{"formula": "(101) surface of α-cristobalite SiO2 with 4.9 Q³ silanols/nm²", "case": "band of the bend of OH bonded to Si (the highest in wavenumber of 3 such; one mode per cell) at the reacting site after the step O-H* + SiPh(OMe)3 → O-SiPh(OMe)2* + MeOH, 1.6 nm² cell", "xc": "r²SCAN+rVV10", "remark": "the product may have lower forms", "share of the named motion in the band [%]": 79}